Simulation summary

crystal, space group, system, method, remark, result
CdGeN2, R3m, "(11-20) surface, 6.7 Å film", DFT-LDA, -, VBM depth below vacuum 5.65 eV
orthorhombic NiSe5Ta2, -, "freestanding sheet, 1 ML", MACE-MPA-0 (machine-learned potential), doubtful: it includes the strain energy of another functional's geometry, formation enthalpy -0.73 eV/atom
FeCo2Ni3Pd2, Pm, -, DFT (PBEsol), -, mass per unit volume 9.981 g/cm³; average nearest-neighbor distance 2.526 Å; unit cell dimension a 5.093 Å; unit-cell edge length b 2.566 Å; c-axis length 7.163 Å; conventional unit cell angle β 90.13 deg
rhombohedral C2ScTa(11-20) surface, No. 166, 6.3-Å-thick slab, DFT (PBE), -, work function Φ 3.54 eV
Si2Ta, -, "film with its surfaces parallel to the (001) planes, ~8 Å thick, outermost Si replaced by Ge", DFT (PBEsol), -, total DOS at the Fermi energy 0.617 states/eV per atom
rhombohedral CGeSi2(11-20) surface, No. 160, 10.1-Å-thick slab, BLYP, doubtful: it includes the strain energy of another functional's geometry, surface formation energy -0.20 J m⁻²
orthorhombic S3SeSnTi, No. 46, -, DFT (PBE), -, density of states N(E) averaged over approximately EF ± 0.4 eV 0.225 states/eV per atom
hexagonal C2MoSi, No. 186, -, DFT (PBEsol), -, density of states N(E) averaged over approximately EF ± 0.4 eV 0.509 states/eV per atom